DFT results

Formula; Symmetry; Method; Surface formation energy [J m⁻²]
(31-1)-oriented monoclinic Zn16GeSi16Sb31 surface; No. 5; r2SCAN; 0.67
(10-11)-oriented trigonal Cs3Bi2I6Cl3 surface; No. 164; r2SCAN+rVV10; 0.18